Simulation summary

At the rev-vdW-DF2 level, CdCl₂ [#166] (+0.75% biaxial strain in the (0001) plane) shows a lowest zone-center optical phonon frequency (negative if imaginary) of 127.0 1/cm.

According to PBE, AgIn [#187] (+0.75% uniaxial strain along [11-20]) has a lowest zone-center optical phonon frequency (negative if imaginary) of 64.50 1/cm.

At the PET-OMAD-S (machine-learned potential) level, GaIn₂As₂Sb [#156] shows a lowest zone-center optical phonon frequency (negative if imaginary) of 36.47 1/cm.

At the rVV10 level, CoPS₃ [#12] (remark: doubtful: differences from other cells or methods may come from unequal k-meshes, smearings or other settings) shows a lowest zone-center optical phonon frequency (negative if imaginary) of 96.29 1/cm.

At the MACE-MPA-0 (machine-learned potential) level, Fe₅Rh₄Ni [#83] shows a lowest zone-center optical phonon frequency (negative if imaginary) of 71.76 1/cm.

According to PBEsol, Zr₃SiO₈ [#215] (on the lattice of Zr3TiO8) has a lowest zone-center optical phonon frequency (negative if imaginary) of 111.3 1/cm, an average electronic part of the relative permittivity of 5.128, a mean long-wavelength refractive index of 2.264 and a birefringence Δn (ne − no) of 0.000.

At the PET-OMat-S (machine-learned potential) level, zinc blende CdO (-0.75% biaxial strain in the (001) plane) shows a lowest zone-center optical phonon frequency (negative if imaginary) of 314.1 1/cm.

According to PET-MAD-S 1.6 (machine-learned potential), cryolite-type Na₃YF₆ [#14] has a lowest zone-center optical phonon frequency (negative if imaginary) of -55.97 1/cm.

At the MACE-MPA-0 (machine-learned potential) level, Cu₂H₂OS [#6] (+1.6% biaxial strain in the (001) plane) shows a lowest zone-center optical phonon frequency (negative if imaginary) of 82.70 1/cm.

At the CHGNet 0.3.0 (machine-learned potential) level, ReMoO₆ [#90] (remark: doubtful) shows a lowest zone-center optical phonon frequency (negative if imaginary) of -82.17 1/cm.

At the PBE+D3(BJ) level, WMo3S5Se3 [Pm] (+2% uniaxial strain along [010]) shows a lowest zone-center optical phonon frequency (negative if imaginary) of 30.30 1/cm, an average electronic part of the relative permittivity of 13.12 and a mean long-wavelength refractive index of 3.623.

According to PBE, Ta₂Nb₃N₅ [#187] has a lowest zone-center optical phonon frequency (negative if imaginary) of 89.16 1/cm.

According to PBEsol, HfZr₃O₈ [#111] has a lowest zone-center optical phonon frequency (negative if imaginary) of 98.51 1/cm, an average electronic part of the relative permittivity of 5.482, a mean long-wavelength refractive index of 2.341 and a birefringence Δn (ne − no) of -0.120.

At the CHGNet 0.3.0 (machine-learned potential) level, hexagonal WC [#187] shows a lowest zone-center optical phonon frequency (negative if imaginary) of 373.3 1/cm.

According to PET-OMAD-S (machine-learned potential), Sr₂N [#166] (+0.8% uniaxial strain along [0001]) has a lowest zone-center optical phonon frequency (negative if imaginary) of 104.3 1/cm.

According to PET-OMat-S (machine-learned potential), Na3P [Fm-3m] (on the lattice of Na3As) has a lowest zone-center optical phonon frequency (negative if imaginary) of 70.26 1/cm.

According to MACE-MPA-0 (machine-learned potential), TiSiC2 [P3m1] (-0.8% biaxial strain in the (11-20) plane) has a lowest zone-center optical phonon frequency (negative if imaginary) of 189.4 1/cm.

According to PBEsol, Sc₃C₂I [#164] has a lowest zone-center optical phonon frequency (negative if imaginary) of 72.34 1/cm.

At the PBEsol level, CdZnSe₂ [#160] shows a lowest zone-center optical phonon frequency (negative if imaginary) of 40.72 1/cm.

At the EAM (force field) level, TaMo₃ [#223] shows a lowest zone-center optical phonon frequency (negative if imaginary) of 96.45 1/cm.

At the PET-OMat-S (machine-learned potential) level, Al₂Rh [#123] (+6.75% shear strain between [100] and [001]) shows a lowest zone-center optical phonon frequency (negative if imaginary) of 156.9 1/cm.

According to PET-OMat-S (machine-learned potential), Ta₆SnGe [#200] has a lowest zone-center optical phonon frequency (negative if imaginary) of 66.94 1/cm.

When unstrained CaH2O2 (P-3m1) is measured, the refractive index is 1.574 (at 589 nm). When unstrained CaH2O2 (portlandite, P-3m1) is measured, the size of the birefringence is 0.029 (optically negative). According to PBE+D3(BJ), CaH₂O₂ [#164] (+0.75% biaxial strain in the (0001) plane) has a lowest zone-center optical phonon frequency (negative if imaginary) of 246.7 1/cm, an average electronic part of the relative permittivity of 2.726, a mean long-wavelength refractive index of 1.651 and a birefringence Δn (ne − no) of -0.071.

According to PBEsol, GeZrO₄ [#115] has a lowest zone-center optical phonon frequency (negative if imaginary) of -79.03 1/cm.

According to MACE-MPA-0 (machine-learned potential), VZnAs [#5] has a lowest zone-center optical phonon frequency (negative if imaginary) of 65.81 1/cm.

At the PBEsol level, Re₂Zn [#139] shows a lowest zone-center optical phonon frequency (negative if imaginary) of 186.5 1/cm.

At the PET-MAD-S 1.6 (machine-learned potential) level, GaBAsSb [#25] shows a lowest zone-center optical phonon frequency (negative if imaginary) of 103.4 1/cm.

At the PBEsol level, Sn₂STe [#123] (at 2 GPa) shows a lowest zone-center optical phonon frequency (negative if imaginary) of -88.04 1/cm.

At the SevenNet-l3i5 (machine-learned potential) level, FeCoCdPb [#99] shows a lowest zone-center optical phonon frequency (negative if imaginary) of 75.88 1/cm.

At the PBE level, PbHgS₂ [#115] shows a lowest zone-center optical phonon frequency (negative if imaginary) of 23.57 1/cm.

At the PBEsol level, CdPbSSe [#160] (on the lattice of MgPbSSe) shows a lowest zone-center optical phonon frequency (negative if imaginary) of 72.42 1/cm.

According to PBE, HgSnNAs [#156] has a lowest zone-center optical phonon frequency (negative if imaginary) of 35.98 1/cm.